Simulation summary

decomposition of adsorbed Co(CH2CHCH2)(CO)2 to adsorbed Co(CO)2 and adsorbed CH2CHCH2 on Al/Co-terminated CoAl(110) was studied in RPBE//rev-vdW-DF2 (remark: no saddle was found on the path), where its energy of the proposed path's top above the adsorbed reactant equals 0.96 eV.
An O atom (bonded to 1 In and 2 Ga at 1.83 to 2.14 Å) in a-InGaZnO4 (cooling rate 3 K/ps) (no defects, quench #7) was studied in HSE06 on r2SCAN geometries (remark: such values missed their lab check; a learned potential made the glass), where its quadrupole coupling C_Q of ¹⁷O equals 5.80 MHz.
one Cs atom on defect-free freestanding single-layer 1H-WSe2 was studied in rev-vdW-DF2 on r2SCAN+rVV10 geometries (remark: the same calculation in r2SCAN+rVV10 missed its lab check), where its binding energy (at its deepest site, against the free atom, positive if bound) equals 1.12 eV and its energy relative to the free atom (at the transition state for passing through) equals 9.98 eV.
Within HSE06-D3(BJ)//r2SCAN+rVV10, diethylzinc adsorbed on a full inhibitor layer of (dimethylamino)trimethylsilane (bound by SiMe3(NMe2) + H* → SiC3H9* + C2H7N; 2.8 per nm²), less one molecule per cell, on a-SiO2 with a surface OH coverage of 4.1 per nm² (cell footprint 1.45 nm²) (remark: not checked against measurements; one patch of a glass that a learned potential made; the slab has a lower form) is found to have a molecular adsorption energy (negative if bound) of -0.77 eV.
A gold dopant on a hafnium site in ordered Hf0.5Zr0.5O2 (Pc) (chemically ordered alloy, most stable configuration at every charge state) was studied in r2SCAN (remark: not checked against measurements), where its relaxation volume (charge -1, Fermi level at the valence band top) equals 1.1 Å³, its relaxation volume (charge -1, Fermi level at the conduction band bottom) equals -1.0 Å³, its slope of the formation energy with tensile biaxial strain in the (001) plane (charge -1, Fermi level at the valence band top) equals 58 meV/% and its slope of the formation energy with tensile strain under uniaxial stress along [100] (charge -1, Fermi level at the valence band top) equals 0 meV/%.
Within HISS, a vacancy of O in bixbyite In2O3 (Ia-3) (net spin 0 μB at charge +2 and 1 μB at charge +1) (remark: such values missed their lab check) is found to have a relaxation energy (charge +2, from the geometry of charge +1) of 0.80 eV, a Huang Rhys factor (charge +2, from the geometry of charge +1) of 26, an effective phonon energy (charge +2, along the +2/+1 configuration coordinate) of 25 meV and an effective phonon energy (charge +1, along the +2/+1 configuration coordinate) of 21 meV.
*RuH2(PF3)2 → *RuH(PF3)2 + *H over Ru(0001) was studied in harmonic transition-state theory on r2SCAN+rVV10//rev-vdW-DF2 (remark: the same calculation in rev-vdW-DF2 missed its lab check on barriers; a ligand is bound by another atom than usual), where its log10 of the forward rate constant in s⁻¹ (200 °C) equals 11.9, its log10 of the forward rate constant in s⁻¹ (300 °C) equals 12.1 and its log10 of the forward rate constant in s⁻¹ (400 °C) equals 12.3.
gaseous Sn(NEtMe)⁺ (cation of: (ethylmethylamido)tin) was studied in ωB97M-V//ωB97X-D3(BJ), where its ground-state spin multiplicity equals 1.
A phosphorus dopant on an aluminum site in B3 aluminium antimonide (under the most favourable growth conditions for the dopant, Δμ_P = -0.98 eV and Δμ_Al = -0.48 eV relative to the elemental phases) was studied in r2SCAN+rVV10 with HSE06 band edges (remark: not checked against measurements), where its formation energy with Fermi level in mid gap equals 2.72 eV.
A C atom (in C5H7O; bonded to 3 H and C; one of 2 alike) of reacted acetylacetone (enol) (split into C5H7O (on Ta) and OH (on Ta)) on distorted, bare (100) slab of cubic TaN (at a coverage of 0.65/nm²) was studied in r2SCAN ΔSCF on r2SCAN+rVV10 geometries (remark: its lab check passed, but had no case like this; the thin slab distorts; the surface is metastable, as it has a lower form; the slab is probably too thin, so it may be 0.4 eV off; other products may be lower), where its core-level C 1s binding energy (from the Fermi level, calibrated to one measured line) equals 284.79 eV.
Within scalar-relativistic r2SCAN, an isolated pair of neutral Se and Br atoms (lowest electronic state found, head-on collision, by centre-of-mass energy) (remark: not checked against measurements) is found to have a distance of closest approach (at 1000 eV) of 0.613 Å and a distance of closest approach (at 3000 eV) of 0.4271 Å.
C40 niobium disilicide (single-crystalline, (10-10) top surface, I ∥ [-12-10], specularity parameter p = 0 at all surfaces) was studied in r2SCAN + a Boltzmann size-effect model (remark: not checked against measurements; its bulk resistivity comes from a calculation that missed its lab check), where its square-wire resistivity at 295 K (5 nm wide) equals 70.4 μΩ cm, its square-wire resistivity at 295 K (10 nm wide) equals 55.3 μΩ cm and its square-wire resistivity at 295 K (20 nm wide) equals 47.4 μΩ cm.
An F atom (bonded to Hf of the surface; accepting an H bond from O) of reacted HF (split into F (on Hf) and H (on O)) on hydroxylated monoclinic HfO2(-111), with 2.3 terminal OH and 2.3 bridging OH per nm² (coverage 0.76 per nm²) was studied in HSE06 ΔSCF on r2SCAN+rVV10 geometries (remark: its lab check passed, but had no case like this; other products may be lower), where its core-level F 1s binding energy (from the vacuum level of the adsorbate-free surface, calibrated to one measured line) equals 689.39 eV.
tetragonal (P42/nmc) HfO2 with Al on 3.12% of the cation sites and Ta on 3.12% of the cation sites (stress-free, one quasi-random Hf30AlTaO64 cell) was studied in r2SCAN (remark: not checked against measurements; the tetragonal cell is distorted, and is tetragonal only on average; the cell is held, and may deform if free), where its mean optical permittivity equals 4.62.
Within LAK ΔSCF on r2SCAN geometries, an O atom (bonded to 5 Ti at 2.08 to 2.33 Å; 0.1 Å from the defect's centre; in the electrode's outer plane) at an N vacancy (in the electrode's outer plane) in a stack of TiN(001)/m-ZrO2(010)/TiN(001) stack with 5.5 extra O atoms per nm² (remark: atoms' shifts narrowly missed their lab check; one small model of the interface; includes a wider rearrangement of the stack; atoms move off their sites) is found to have a core-level O 1s binding-energy shift (relative to the same atom without the defect) of 0.54 eV.
Within r2SCAN+rVV10, wurtzite-type AlN with Sc substituting 25% of the cations in c-axis-oriented columns (monodomain state, Al36Sc12N48 cell at its equilibrium lattice parameters) is found to have a clamped-ion piezoelectric constant e33 of -0.48 C/m², an internal-strain part of the piezoelectric constant e33 of 2.68 C/m² and a clamped-ion elastic constant C33 of 391 GPa.